crystal	symmetry	method	energy above the ground-state hull [meV/atom]	E_coh [eV/atom]	ρ_calc [g/cc]
Al4Na14O13	P21/c, No. 14	r2SCAN	0.0	4.30	2.56